Crystal	Space group	System	Theory	Result
Al5As2P3	R3m	+1.5% (0001) biaxial strain	GGA-PBEsol	energy relative to the unstrained cell 5.128 meV/atom; mean in-plane stress, positive in tension 2.512 GPa
4H-ZnS	-	-1% [0001] uniaxial strain	r2SCAN meta-GGA	energy relative to the unstrained cell 0.896 meV/atom; uniaxial stress, positive in tension -1.356 GPa
TaAs	I4_1md	under +4.5% shear between [001] and [110]	r2SCAN meta-GGA	energy relative to the unstrained cell 9.873 meV/atom; shear stress 4.196 GPa
BeHg3S2Se2	Fmm2	+2% (001) biaxial strain	SevenNet-0+D3(BJ) (machine-learned potential)	energy relative to the unstrained cell 2.711 meV/atom; mean in-plane stress, positive in tension 0.880 GPa
Ag2PbO2	C2/c	-2.4% (010) biaxial strain	r2SCAN meta-GGA	energy relative to the unstrained cell 6.079 meV/atom; mean in-plane stress, positive in tension -2.318 GPa
MgO2	Pa-3	-1.5% (001) biaxial strain	r2SCAN meta-GGA	energy relative to the unstrained cell 4.142 meV/atom; mean in-plane stress, positive in tension -4.821 GPa
zinc-blende MgSe	F-43m	+0.75% (111) biaxial strain	r2SCAN meta-GGA	energy relative to the unstrained cell 0.828 meV/atom; mean in-plane stress, positive in tension 0.692 GPa
In4Se3S	R3m	+1% [11-20] uniaxial strain, lateral dimensions fixed	r2SCAN+D3(BJ)	energy relative to the unstrained cell 0.647 meV/atom; uniaxial stress, positive in tension 0.715 GPa
HfZrO4	Pmn2_1	+3% [100] uniaxial strain	GGA-PBEsol	energy relative to the unstrained cell 7.076 meV/atom; uniaxial stress, positive in tension 7.500 GPa
In2GaP3	I-4m2	-1.5% (001) biaxial strain	mBEEF	energy relative to the unstrained cell 3.802 meV/atom; mean in-plane stress, positive in tension -1.954 GPa
open-framework Si (Si24)	Cmcm	-1% biaxial strain in the (010) plane	EDIP (force field)	energy relative to the unstrained cell 1.619 meV/atom; mean in-plane stress, positive in tension -1.183 GPa
InGaBP3	P3m1	+0.5% (0001) biaxial strain	r2SCAN meta-GGA	energy relative to the unstrained cell 0.481 meV/atom; mean in-plane stress, positive in tension 0.870 GPa
MgCdPbZnSe4	I-4	+1% uniaxial strain along [110]	vdW-DF2	energy relative to the unstrained cell 0.187 meV/atom; uniaxial stress, positive in tension 0.192 GPa
GaAlP2	P-4m2	+0.5% (001) biaxial strain	GFN1-xTB (tight binding)	energy relative to the unstrained cell 0.361 meV/atom; mean in-plane stress, positive in tension 0.521 GPa
Ga2TaAsO8	Cmmm	under biaxial strain of -3.6% in the (010) plane, other dimensions fixed	r2SCAN+D3(BJ)-ATM+SOC	energy relative to the unstrained cell 64.36 meV/atom; mean in-plane stress, positive in tension -30.96 GPa
AgAuCl4	C2/c	-2% (001) biaxial strain	rVV10	energy relative to the unstrained cell 1.376 meV/atom; mean in-plane stress, positive in tension -0.473 GPa